FeNiB2 (Amm2), +2.4% biaxial strain in the (001) plane, other dimensions held; MACE-MPA-0 (machine-learned potential); strain-induced change in total energy: 13.33 meV atom⁻¹; mean in-plane normal stress in the tension-positive convention: 10.58 GPa
Fe1 Hf1 Se1 (F$\bar{4}$3m, no. 216), uniaxially strained by +1.2% along [111]; LDA (remark: doubtful: it includes the strain energy of another functional's geometry); strain-induced change in total energy: 2.902 meV atom⁻¹
Hg6 S2 Se3 Te1 (P3m1, no. 156), biaxial ε$_{∥}$ = -2%, (0001) plane; r2SCAN; strain-induced change in total energy: 5.867 meV atom⁻¹; mean in-plane normal stress in the tension-positive convention: -1.614 GPa
Cd1 Hg1 Se2 (P3m1, no. 156), uniaxially strained by +1.2% along [1$\bar{1}$00]; PET-OMAD-S (machine-learned potential); strain-induced change in total energy: 0.506 meV atom⁻¹; uniaxial tensile stress (negative in compression): 0.474 GPa
Ba2 O6 Sn1 Ti1 (P4/mmm, no. 123), biaxial ε$_{∥}$ = +0.8%, (001) plane; rigid-ion Morse (force field); strain-induced change in total energy: 1.365 meV atom⁻¹; mean in-plane normal stress in the tension-positive convention: 2.010 GPa
Ag2 Cu1 O3 (C2/c, no. 15), uniaxially strained by +3% along [100]; MACE-MPA-0 (machine-learned potential); strain-induced change in total energy: 2.007 meV atom⁻¹; uniaxial tensile stress (negative in compression): 1.208 GPa
As1 Fe2 Ga1 (P2$_{1}$, no. 4), biaxial ε$_{∥}$ = +1%, (001) plane; MACE-MPA-0 (machine-learned potential); strain-induced change in total energy: 1.454 meV atom⁻¹; mean in-plane normal stress in the tension-positive convention: 1.799 GPa
Al6 Ga2 N1 P7 (Cm, no. 8), +1.5% [001]/[010] shear strain; PBE; strain-induced change in total energy: 0.563 meV atom⁻¹; stress in shear: 0.624 GPa
C2 Co6 Mg1 Ti1 (P4/mmm, no. 123), uniaxially strained by +1% along [100]; MACE-MPA-0 (machine-learned potential); strain-induced change in total energy: 0.971 meV atom⁻¹; uniaxial tensile stress (negative in compression): 2.946 GPa
rocksalt ScN (Fm$\bar{3}$m, no. 225), uniaxially strained by +1% along [001]; PET-MAD-S 1.6 (machine-learned potential); strain-induced change in total energy: 1.198 meV atom⁻¹; uniaxial tensile stress (negative in compression): 3.514 GPa
Ge1 Si4 Sn1 (P3m1, no. 156), uniaxially strained by +1.5% along [1$\bar{1}$00]; MACE-MPA-0 (machine-learned potential); strain-induced change in total energy: 1.511 meV atom⁻¹; uniaxial tensile stress (negative in compression): 1.397 GPa
Ge3 N8 Si3 (P$\bar{6}$, no. 174), biaxial ε$_{∥}$ = -1.5%, (0001) plane; PBE; strain-induced change in total energy: 7.684 meV atom⁻¹; mean in-plane normal stress in the tension-positive convention: -6.979 GPa
rhombohedral KNbO$_{3}$, +1.6% (0001) biaxial strain, out-of-plane dimension fixed; LDA; strain-induced change in total energy: 7.925 meV atom⁻¹; mean in-plane normal stress in the tension-positive convention: 5.921 GPa
K1 La1 O6 Ti2 (P4/mmm, no. 123), biaxial ε$_{∥}$ = -1.5%, (100) plane; LDA; strain-induced change in total energy: 7.665 meV atom⁻¹; mean in-plane normal stress in the tension-positive convention: -7.019 GPa
RbCuScN2 (P-4m2), +1% uniaxial strain along [100]; PBEsol (remark: doubtful); strain-induced change in total energy: 0.272 meV atom⁻¹; uniaxial tensile stress (negative in compression): 0.614 GPa
Nb1 O8 Ti1 V2 (Pmmm, no. 47), uniaxially strained by -0.8% along [100]; SevenNet-l3i5 (machine-learned potential); strain-induced change in total energy: 0.530 meV atom⁻¹; uniaxial tensile stress (negative in compression): -1.884 GPa